Calculated properties

At the PW91 level, the (001) surface of CoFe [Cmme] (7.9 Å film) shows a density of states within about 0.2 eV of the Fermi energy of 1.304 states/eV per atom, a spin polarization near the Fermi level of -70.78 % and a max. atomic spin moment m_s of 2.583 Bohr magnetons.

According to PBE+D3, an AlBP2(100) slab [C2/m, monoclinic] (11.7 Å film) has a density of states within about 0.2 eV of the Fermi energy of 0.224 states/eV per atom.

At the PBEsol level, an Al2Ni(11-20) slab [P-3m1, trigonal] (9.7 Å film) (remark: doubtful: the k-mesh, or the interpolation on it, may be too coarse) shows a density of states within about 0.2 eV of the Fermi energy of 0.556 states/eV per atom.

At the LDA level, the (110) surface of Sc2ZnAl [Fm-3m] (9.4 Å film) (remark: doubtful) shows a density of states within about 0.2 eV of the Fermi energy of 0.917 states/eV per atom.

According to PBE+D3(BJ), the (001) surface of In [Cmce] (5.1 Å film) (remark: doubtful) has a density of states within about 0.2 eV of the Fermi energy of 0.536 states/eV per atom.

At the PBEsol level, a film with its surfaces parallel to the (001) planes of AuSn4 (about 10 Å thick) shows a density of states within about 0.2 eV of the Fermi energy of 0.448 states/eV per atom.

According to LDA, a FeSb2(001) slab [Pnnm, orthorhombic] (6.2 Å film) (remark: doubtful) has a density of states within about 0.2 eV of the Fermi energy of 0.959 states/eV per atom.

According to r²SCAN, a (100) film of VO2 (about 9 Å thick) has a density of states within about 0.2 eV of the Fermi energy of 0.323 states/eV per atom, a spin polarization near the Fermi level of 100 % and a max. atomic spin moment m_s of 1.111 Bohr magnetons.

According to LDA, a Ti3MoCo2(110) slab [Fmm2, orthorhombic] (8.6 Å film) has a density of states within about 0.2 eV of the Fermi energy of 1.288 states/eV per atom.

At the PBE level, a film with its surfaces parallel to the (001) planes of CdIn2 (about 8 Å thick ({111} on the underlying cubic axes)) (remark: doubtful: the k-mesh, or the interpolation on it, may be too coarse) shows a density of states within about 0.2 eV of the Fermi energy of 0.592 states/eV per atom.

At the r²SCAN level, a Ge7C(11-20) slab [P3m1, trigonal] (5.7 Å film) shows a density of states within about 0.2 eV of the Fermi energy of 0.187 states/eV per atom.

According to r²SCAN, the (001) surface of rock-salt ZrN [Fm-3m] (11.4 Å film) has a density of states within about 0.2 eV of the Fermi energy of 0.314 states/eV per atom.

At the PBE level, a TaW(010) slab [Cmmm, orthorhombic] (18.5 Å film) shows a density of states within about 0.2 eV of the Fermi energy of 0.836 states/eV per atom.

According to PBE, a film with its surfaces parallel to the (100) planes of Fe4Co (about 11 Å thick ({211} on the underlying cubic axes), with Mn for the outermost Fe) has a density of states within about 0.2 eV of the Fermi energy of 0.979 states/eV per atom, a spin polarization near the Fermi level of 8.66 % and a max. atomic spin moment m_s of 3.292 Bohr magnetons.

According to PBEsol, the (010) surface of Nb2AsP [Imm2] (6.8 Å film) has a density of states within about 0.2 eV of the Fermi energy of 0.584 states/eV per atom.

At the WC level, a SrPtSi(001) slab [P213, cubic] (6.5 Å film) shows a density of states within about 0.2 eV of the Fermi energy of 0.416 states/eV per atom.

According to PBEsol, MoC [F-43m, cubic] has a density of states within about 0.2 eV of the Fermi energy of 0.600 states/eV per atom and an average electron speed at the Fermi level of 3.922 10⁵ m/s.

According to PBEsol, the (100) surface of CSi2 [Imma] (7.7 Å film) has a density of states within about 0.2 eV of the Fermi energy of 0.295 states/eV per atom.

According to PBE, the (101) surface of BaCu2As2 [I4/mmm] (7.9 Å film) has a density of states within about 0.2 eV of the Fermi energy of 0.458 states/eV per atom.

At the PBE level, a film with its surfaces parallel to the (100) planes of LiAl3 (about 10 Å thick, with Pb for the outermost Al) shows a density of states within about 0.2 eV of the Fermi energy of 0.393 states/eV per atom.

At the r²SCAN level, a film with its surfaces parallel to the (110) planes of CuSn4 (about 8 Å thick, with Au for the outermost Sn) (remark: doubtful) shows a density of states within about 0.2 eV of the Fermi energy of 0.390 states/eV per atom.

According to PBE, the (001) surface of B20 PtAl [P213] (7.4 Å film) has a density of states within about 0.2 eV of the Fermi energy of 0.323 states/eV per atom.

According to LDA (VWN), a (100) film of AgIn (about 12 Å thick ({101} on the underlying tetragonal axes)) (remark: doubtful) has a density of states within about 0.2 eV of the Fermi energy of 0.347 states/eV per atom.

According to LDA, the (10-10) surface of CoCu [P-3m1] (8.6 Å film) has a density of states within about 0.2 eV of the Fermi energy of 0.726 states/eV per atom, a spin polarization near the Fermi level of -51.04 % and a max. atomic spin moment m_s of 1.648 Bohr magnetons.

At the PBE level, a film with its surfaces parallel to the (110) planes of RuNiSi2 (about 8 Å thick) shows a density of states within about 0.2 eV of the Fermi energy of 0.562 states/eV per atom.

At the PBEsol level, Pt2GeSi [Pmc21, orthorhombic] shows a density of states within about 0.2 eV of the Fermi energy of 0.231 states/eV per atom.

According to PBEsol, a Pd(111) slab (11.2 Å film) has a density of states within about 0.2 eV of the Fermi energy of 2.239 states/eV per atom.

According to PBEsol, rock-salt TaC [Fm-3m] has a density of states within about 0.2 eV of the Fermi energy of 0.313 states/eV per atom and an average electron speed at the Fermi level of 9.602 10⁵ m/s.

At the PBEsol level, Mo2GeSi3 [Amm2, orthorhombic] (remark: doubtful) shows a density of states within about 0.2 eV of the Fermi energy of 0.098 states/eV per atom.

At the PBEsol level, a B2 RhAl(110) slab (12.7 Å film) shows a density of states within about 0.2 eV of the Fermi energy of 0.327 states/eV per atom.

At the r²SCAN level, NiIn2 [I4/mcm, tetragonal] (remark: doubtful) shows a density of states within about 0.2 eV of the Fermi energy of 0.439 states/eV per atom.

According to r²SCAN, ZrSeTe [P3m1, trigonal] has a density of states within about 0.2 eV of the Fermi energy of 0.184 states/eV per atom and an average electron speed at the Fermi level of 3.949 10⁵ m/s.